When the reaction [C5H7O2]* + Hf(OiPr)4 → OiPr* + [C5H7O2]Hf(OiPr)3* (Hf(OiPr)4 = tetraisopropoxohafnium) at a full inhibitor layer of acetylacetone (enol) (bound by Hacac → C5H7O2* + ½ H2; 2.7 per nm²) on bare Cu(111) (1.48 nm² cell) is calculated with rev-vdW-DF2//r2SCAN+rVV10 (remark: not checked against measurements; a product has no bond to the surface, and might desorb), the reaction energy (from the separated reactants to the adsorbed products) is -0.91 eV.
We ran rev-vdW-DF2//r2SCAN+rVV10 on the etch step (*Ge)2(*SiCl)SiCl → the surface without it + SiCl2(g) (SiCl2 leaving, with its neighbour's Cl; Ge in place of two of the site's Si neighbours) on mono-Cl-terminated Si(100)-(2×1) (one Cl bonded to each dimer atom) (surface area of 1.18 nm² per cell) (remark: not checked against measurements; for the first to leave a perfect terrace) and found that its reaction energy (to the adsorbed products, before desorption) is 3.87 eV.
When the reaction N-[C3H7Cl2Si]* + Ru(EtCp)2 → N-Ru(EtCp)* + [C3H7Cl2Si]EtCp (Ru(EtCp)2 = bis(ethylcyclopentadienyl)ruthenium) at a full inhibitor layer of trichloro(propyl)silane (bound by Si(nPr)Cl3 + H* → SiC3H7Cl2* + HCl; 2.6 per nm²), less one molecule per cell, on a-Si3N4 surface bearing 4.3 NH2 groups and 4.3 NH groups per nm² (A = 1.16 nm² per cell) is calculated with optB88-vdW//r2SCAN+rVV10 (remark: not checked against measurements; its edge-sharing tetrahedra may be unusually reactive; one patch of a glass that a learned potential made; the separated products may be too high; the slab has a lower form), the reaction energy (from the separated reactants to the separated products) is 3.06 eV.
When the reaction CO* → C* + O* on Al/Ni-terminated NiAl(110) precovered with 4.3 CO per nm² (in-plane cell area 0.94 nm²) is calculated with optB88-vdW//rev-vdW-DF2 (remark: not checked against measurements), the reaction energy (each species adsorbed separately) is -0.49 eV.
When the reaction [C2H3O2]* + Mo(C6H6)2 → [C2H3O2]Mo(C6H6)* + C6H6 at a full inhibitor layer of acetic acid (bound by AcOH → C2H3O2* + ½ H2; 5.6 per nm²), less one molecule per cell, on bare TiN(100) (1.78 nm² cell) is calculated with r2SCAN+rVV10 (remark: not checked against measurements; a structure isn't fully relaxed), the reaction energy (from the separated reactants to the separated products) is -0.81 eV.
We ran RPBE//rev-vdW-DF2 on the reaction Ti(CH3CH(CH2)CH3)(N(CH3)2)2Cl* → Ti(N(CH3)2)2Cl* + CH3CH(CH2)CH3* on Al-terminated γ-TiAl(110) (remark: this method puts whole depositions too far uphill) and found that its reaction energy (each species adsorbed separately) is -0.81 eV.
We ran ωB97M-V//r2SCAN+rVV10 on the reaction H2O(g) → OH* + H* (dissociative adsorption; OH goes to the Ga atom and H to the N atom) at two top atoms that surface each other across a trough (bare Ga and bare N) on clean GaN(10-10) (1.32 nm² cell) (remark: not checked against measurements) and found that its reaction energy (from the separated reactants to the product) is -2.16 eV.
We ran optB88-vdW//rev-vdW-DF2 on the elementary step SiI2OC(CH3)(CHC(CH3)(O))* → acac* + SiI2* over the Ni/Si-terminated NiSi(111) slab (acac: acetylacetonate) (remark: not checked against measurements; the surface itself rearranges; a bond is so stretched that an adsorbate may be little more than its pieces) and found that its reaction energy (each species adsorbed separately) is -0.19 eV.